When Si on Ga's site next to interstitial O in InGaZnO4 in P2/m (Ga and Zn ordered in rows, charge -1, on the O site with 2 Ga at 1.89 to 1.90 Å and 2 Zn at 1.99 to 2.34 Å, atom: Si with 5 O at 1.66 to 1.87 Å, part of the defect) is calculated with HSE06 ΔSCF on r²SCAN geometries (remark: such values missed their lab check; the frozen core may make Si's shifts 10 to 20% too large), the core-level Si 2p binding-energy shift (relative to Si on Ga's site at charge +1) is -1.38 eV.